| Crystal | Space group | System | Theory | Remark | Result |
|---|---|---|---|---|---|
| HfAg2 | P4/nmm, No. 129 | at 2.5 GPa | r²SCAN+SOC | doubtful | density of states within about 0.2 eV of the Fermi energy 0.334 states/eV per atom |
| Y3InN | Pm-3m, No. 221 | on the lattice of Sc3InN | DFT-HSE06 | - | density of states within about 0.2 eV of the Fermi energy 0.262 states/eV per atom |
| SrNbO3 | P4/mbm, No. 127 | - | DFT-PBEsol | - | density of states within about 0.2 eV of the Fermi energy 0.242 states/eV per atom; energy relative to the I4/mcm phase -4.19 meV/atom |
| ZnGePAs | R3m, No. 160 | at 2 GPa | DFT-HSE06 | - | density of states within about 0.2 eV of the Fermi energy 0.011 states/eV per atom |
| Cd4ZnGa | P4/mmm, No. 123 | - | WC | - | density of states within about 0.2 eV of the Fermi energy 0.326 states/eV per atom |
| LaFeGe | I41md | - | optB86b-vdW | not the ground state | density of states within about 0.2 eV of the Fermi energy 1.449 states/eV per atom; spin polarization near EF -53.08 %; largest atomic spin magnetic moment 2.110 μB |
| Pd5AgS | P4/mmm, No. 123 | - | DFT-HSE06 | doubtful | density of states within about 0.2 eV of the Fermi energy 0.322 states/eV per atom |
| MoAu | Pmmn, No. 59 | on the lattice of TaAu | HSE03 | - | density of states within about 0.2 eV of the Fermi energy 0.632 states/eV per atom |
| ZrNi2Si2 | I4/mmm | on the lattice of TaNi2Si2 | DFT-r2SCAN | - | density of states within about 0.2 eV of the Fermi energy 0.677 states/eV per atom |
| HfZrMn4 | F-43m | +1% uniaxial strain along [110], other dimensions held | DFT-HSE06 | - | density of states within about 0.2 eV of the Fermi energy 0.695 states/eV per atom; spin polarization near EF -38.46 %; largest atomic spin magnetic moment 3.837 μB |
| MoCu2Ni | P4/mmm | on the lattice of MoRu2Ni | r²SCAN+rVV10 | - | density of states within about 0.2 eV of the Fermi energy 0.565 states/eV per atom; average vF 3.107 10⁵ m/s; spin polarization near EF -44.26 %; largest atomic spin magnetic moment 1.542 μB |
| AgCuV2O4 | P-6m2, No. 187 | - | optB86b-vdW | - | density of states within about 0.2 eV of the Fermi energy 0.572 states/eV per atom; spin polarization near EF -2.42 %; largest atomic spin magnetic moment 0.416 μB |
| Zr3NbPd2 | P4/mmm | - | AM05 | - | density of states within about 0.2 eV of the Fermi energy 1.094 states/eV per atom |
| Ba3In2Zn | P4/mmm, No. 123 | - | DFT (LDA) | doubtful | density of states within about 0.2 eV of the Fermi energy 0.867 states/eV per atom |
| TiRuCoGa | F-43m | - | DFT (LDA) | - | density of states within about 0.2 eV of the Fermi energy 0.137 states/eV per atom |
| MnCo | Pmma, No. 51 | - | WC | - | density of states within about 0.2 eV of the Fermi energy 0.967 states/eV per atom; average vF 2.826 10⁵ m/s |